We ran r2SCAN+rVV10 on a shorted capacitor of wurtzite AlN (0001) between Mo(110) electrodes (8 cation planes thick, bcc Mo strained to fit the film, abrupt single-domain model, polarized from bottom to top, with one N moved from the film's outermost layer into the electrode at the bottom interface, one per 42 Å², neutral cell) (remark: not checked against measurements; includes the electrode's rearranging) and found that its energy to transfer that N atom into the electrode is 3.23 eV.